Computed values

| formula | system | theory | result |
|---|---|---|---|
| Hf$_{0.5}$Zr$_{0.5}$O$_2$ (polar orthorhombic, No. 29) doped with Sc and P on 9.38% and 9.38% of the cation sites respectively | stress-free, one quasi-random Hf13Zr13Sc3P3O64 cell | r²SCAN+rVV10 | Q$_{Bader}$(Sc), mean 2.13 e; Q$_{Bader}$(Hf), mean 2.72 e; Q$_{Bader}$(Zr), mean 2.69 e; Q$_{Bader}$(P), mean 3.81 e; Q$_{Bader}$(O), mean -1.38 e |
| monoclinic (P21/c) ZrO2 with Sc on 6.25% of the cation sites and H on 3.12% of the anion sites | stress-free, one quasi-random Zr30Sc2O62H2 cell | r²SCAN+rVV10 | Q$_{Bader}$(Sc), mean 2.11 e; Q$_{Bader}$(Zr), mean 2.68 e; Q$_{Bader}$(O), mean -1.34 e; Q$_{Bader}$(H), mean -0.63 e |